Simulation summary

With r²SCAN, we obtain for an In atom (bonded to 6 O; 3.64 Å from the defect) at an O vacancy holding one H (charge -1; as H on metal; the missing O was bonded to 3 In; nearest metals In at 1.7 Å, In at 1.9 Å, In at 2.3 Å, Zn at 3.0 Å and In at 3.8 Å) in indium zinc oxide (amorphous, 5 In per 1 Zn) (remark: not checked against measurements; a learned potential made the glass; it may ionize in a larger cell; metals trap two of the electrons, and in HSE06 such forms are almost never as stable as charge +1; without the cell's charged background, about 0.2 eV higher per unit of positive charge; with the core hole its sign may differ) an initial-state In 1s core-level shift (CLS) from the mean In binding energy in the defect-free film of -0.25 eV and an initial-state In 1s core-level binding energy shift relative to the same atom in the defect-free structure of -0.03 eV. With r2SCAN on HSE06 geometries, we obtain for Mg on Hf's site next to W on Hf's site in monoclinic HfO2 (P21/c) (charge -2, spin 1, about C1 symmetry, nucleus: Hf with 7 O at 2.06 to 2.25 Å, 3.41 Å from the atom with the most spin) a N↑ − N↓ in the atom's Voronoi cell of 0.006 electrons. With r2SCAN + T-matrix and Boltzmann transport, we obtain for a C_O center in zinc monoxide (ZnO) (1×10²⁰ cm⁻³ defects in the +4 charge state, C displaced on relaxation into an interstitial–vacancy-like pair, without phonon–carrier scattering) (remark: this method missed its lab check on dopants that give free carriers; rough, as an atom is too loosely held to be harmonic) a mean phonon-defect scattering rate at 1.5 THz (mass perturbation only) of 0.0029 ns⁻¹, a mean phonon-defect scattering rate at 2 THz (mass perturbation only) of 0.0089 ns⁻¹, a mean phonon-defect scattering rate at 3 THz (mass perturbation only) of 0.072 ns⁻¹ and a mean phonon-defect scattering rate at 4 THz (mass perturbation only) of 0.066 ns⁻¹. With HSE06 on r2SCAN geometries, we obtain for an In atom (neighbours O at 2.07, 2.09, 2.18 and 2.21 Å; nearest metal Zn at 2.99 Å; 2.61 Å from the defect) at an O vacancy holding one H (charge 0; as H on metal; the missing O was bonded to 2 In and 2 Zn; nearest metals In at 2.0 Å, Zn at 2.1 Å, Zn at 2.3 Å, In at 2.6 Å and Zn at 2.7 Å) in indium zinc oxide (amorphous, 1 In per 3 Zn) (remark: a learned potential made the glass; it may ionize in a larger cell; this form is never the stable one in HSE06) an atomic s spin population ρs in the PAW sphere of 0.044 electrons, a p component of the local spin magnetization in the PAW sphere of 0.038 electrons and a d-orbital spin population in the atom's PAW sphere of 0.014 electrons. Calculations on an Au_i center in 4H-carborundum (P63mc, hexagonal) (4H polytype, charge 0, spin 1/2, about C1 symmetry, nucleus: C with 4 Si at 1.83 to 1.90 Å, 1.83 Å from the atom with the most spin) with DD-PBE0 on HSE06 geometries (remark: this charge is never the stable one) yield an A_iso(¹³C) of 30.3 MHz, a ¹³C anisotropic hyperfine parameter b (A∥ = a + 2b) of 4.14 MHz and a N↑ − N↓ in the atom's Voronoi cell of 0.045 electrons. Calculations on the etch step (*Si)SiF3 + Cl(g) → *Si• + SiClF3(g) (Cl• breaking the last Si-Si back bond; once the site has reacted with 2 F2) on Si(110), with one F on each top Si atom (1.25 nm² cell) with RPBE//r2SCAN+rVV10 (remark: not checked against measurements) yield an E_des(product) of -0.53 eV. With HISS, we obtain for the C_O-V_O complex in corundum (aluminum(III) oxide) (total magnetic moment 0 μB for q = +2 and 1 μB for q = +1, metastable configuration at q = +2) (remark: a lower electronic state was found; such values missed their lab check) a vertical emission energy for radiative electron capture at charge state +2 of 2.64 eV, a vertical photoionisation energy for electron release from charge state +1 of 7.74 eV, a vertical emission energy for radiative hole capture at charge state +1 of 1.71 eV and a vertical photoionization energy for hole emission from charge state +2 of 6.81 eV. With RPBE, we obtain for a single Ag adatom at a B step (with a triangular microfacet) of Mg(0001) (remark: the adatom is metastable, as it's lower once it enters or rearranges the surface) an E(step foot) − E(terrace) of -0.531 eV. With r²SCAN, we obtain for an O atom (bonded to 1 Ga and 2 Zn at 1.83 to 1.99 Å) in gallium zinc oxide (amorphous, 1 Ga per 1 Zn) (quenched, defect-free, sample ID 6) (remark: such values missed their lab check; a learned potential made the glass; the sign means little, as η is near 1) an oxygen-17 quadrupolar coupling C_Q of 3.99 MHz and a ηQ of 0.98. Calculations on Li/Si co-substituted GaN in the layered hexagonal phase, kept flat, with cation-site fractions of 8.33% and 16.7%, respectively (cell and ions relaxed to zero stress, single Ga36Si8Li4N48 SQS cell) with r2SCAN+rVV10 yield a volume per cation of 21.18 Å³ and a lattice parameter ratio c/a of 1.394. With HSE06 + transition-state theory with r2SCAN prefactors, we obtain for H interstitial in amorphous In-Ga-Zn-O (In:Ga:Zn = 2:1:1) (structure 4, 171 atoms per cell) (remark: a learned potential made the glass; the activation energy is too high, to judge by measurements) a log10 of the diffusion pre-exponential factor D0 in cm²/s, charge state +1, 100 to 400 °C of -2.7. Calculations on an isolated Co adatom on Cu(100) whose top layer contains Pb at a fraction of 1/4 with RPBE (remark: the same calculation in r2SCAN+rVV10 missed its lab check on metal adatoms; the adatom is metastable, as it's lower once it enters or rearranges the surface; the added element's arrangement is assumed) yield an energy change on adsorbing an isolated atom on the surface (negative if bound) of -2.338 eV. With PBEsol on HSE06 geometries, we obtain for Ca on Al's site next to a vacancy of N in wurtzite AlN (P63mc) (charge +1, spin 1/2, about Cs symmetry, nucleus: N with 4 Al at 1.85 to 1.93 Å, 1.85 Å from the atom with the most spin, mean of 2 alike) an isotropic ¹⁴N hfcc of 4.74 MHz, a ¹⁴N dipolar HFCC A_dip (A∥ = A_iso + 2A_dip) of 1.00 MHz, a CQ(¹⁴N) of 0.54 MHz and a N↑ − N↓ in the atom's Voronoi cell of 0.020 electrons. Calculations on the splitting of RuCl2(CO)3* into RuCl2(CO)2* and CO* on the aluminum-terminated (100) face of RuAl already carrying 3.7 adsorbed chlorine atoms per square nanometer (A = 1.07 nm²) with harmonic transition-state theory on rev-vdW-DF2 (remark: this method missed its lab check on clean surfaces' barriers; the search may have missed a lower arrangement of the layer; may be too fast, as any rise to the separated fragments isn't counted) yield a 200 °C forward rate constant, log10(k/s⁻¹) of 1.0, a 300 °C forward rate constant, log10(k/s⁻¹) of 2.8, a 400 °C forward rate constant, log10(k/s⁻¹) of 4.1 and a log10 of the reactive sticking probability at 300 °C, assuming no blocking by the layer of 0.0. With rev-vdW-DF2, we obtain for the band of the Mo-O stretch of O bonded to Mo (one mode per cell) at the reacting site before the step O-MoOCl3* + H → O-MoOCl2* + HCl (earlier: MoOCl4 binds at O-H and loses Cl as HCl) on α-cristobalite SiO2(101) with a single-silanol density of 4.9 nm⁻² (simulation cell of 1.6 nm²) (remark: not checked against measurements) a per-cell infrared absorption intensity for light polarized normal to the surface of 10 km/mol. Calculations on the product complex of the gas-phase abstraction Pt(CH3)3Cp + O → Pt(CH2)(CH3)2Cp + OH (on the triplet surface) with ωB97X-D3(BJ) yield a C–H separation for the bond that undergoes scission in the reaction of 2.05 Å, a Mayer bond order of the C–H bond broken in the reaction of 0.14, an O-H bond distance (bond that forms during the reaction) of 0.99 Å and a Mayer bond order for the oxygen–hydrogen bond established in the course of the reaction of 0.90. With rev-vdW-DF2, we obtain for Hf atom occupying the B lattice site of a freestanding h-BN single layer (remark: such values missed their lab check) a (0/1+) CTL above the VBM of 1.31 eV and a (+1/0) transition level referenced to vacuum of -4.66 eV. Calculations on an O atom (bonded to 2 In and 1 Ga; 3.97 Å from the defect) at interstitial H (charge -1; as H on metal; nearest metals In at 1.9 Å, In at 2.0 Å, Zn at 2.5 Å, In at 3.0 Å and In at 3.6 Å) in amorphous InGaZnO_x (In/Ga/Zn molar ratio 10/1/1) with HSE06 on r2SCAN geometries (remark: such values missed their lab check; a learned potential made the glass; usually not the lowest form at this charge) yield an oxygen-17 quadrupolar coupling C_Q of 5.75 MHz. Calculations on an O atom (bonded to 1 Ga and 2 Zn; 3.36 Å from the defect) at an O vacancy (charge 0; the missing O was bonded to 4 Zn; nearest metals Zn at 1.6 Å, Zn at 1.8 Å, Zn at 1.9 Å, Zn at 2.6 Å and Ga at 3.5 Å) in amorphous InGaZnO_x (In/Ga/Zn molar ratio 1/3/6) with r²SCAN (remark: not checked against measurements; a learned potential made the glass; with the core hole its sign may differ) yield an initial-state O 1s core-level shift (CLS) from the mean O binding energy in the defect-free film of -0.45 eV and an initial-state O 1s core-level binding energy shift relative to the same atom in the defect-free structure of 0.01 eV. Calculations on a regular N atom near the interface of Si3N4 on Si(001) (0.1 Å into the Si from interface 1, total charge +1, reaction: H in a bond of the channel → H on the interface's N) with HSE06 (remark: one path at one site in one model; the products have a lower arrangement; not checked against measurements) yield an ETS − EFS of 1.30 eV and an energy of reaction (final minus initial state) of -0.18 eV. Calculations on the band of the bend of IrH bonded to 9 Ir (the lower in wavenumber of 2 such; one mode per cell) at the reacting site after the step GeH4 → GeH3* + H* on bare (111)-oriented Ir (simulation cell of 1.0 nm²) with r2SCAN+rVV10 (remark: such values missed their lab check in r2SCAN+rVV10; the product may have lower forms) yield a harmonic wavenumber of 400 cm-1 and a harmonic wavenumber after deuteration (H → D) of 284 cm-1. With ωB97M-V//r2SCAN+rVV10, we obtain for the reaction Y* + 3 F* + SiBr4(g) → Y vacancy + YF2Br(g) + SiFBr3(g) at a top Y atom (originally bonded to 8 F) on (010) surface of YF3 (cell area 1.66 nm²) (remark: r2SCAN+rVV10 missed its lab check on which materials etch) an overall reaction energy per removed atom of 6.06 eV. With HSE06 on r2SCAN geometries, we obtain for Ge-substituted InSb (F-43m, 3.12% Ge occupancy on the In site, 4.5×10²⁰ cm⁻³) (neutral dopants in a periodic supercell, lattice constants fixed at the undoped r2SCAN+rVV10 values, without SOC) (remark: not checked against measurements) an EF − EC (rigid-band approximation, undoped host at the same electron concentration) of 0.979 eV and a g(EF) of the undoped host in the rigid-band model at equal electron concentration of 2.5e+21 per eV per cm³. With r2SCAN+rVV10, we obtain for the reaction Mg* + N2H4(g) → Mg(N2H4)* at a top Mg atom (originally bonded to 5 F) on (110) surface of MgF2 (cell area 1.58 nm²) (remark: not checked against measurements) a ΔE of ligand uptake of -2.14 eV.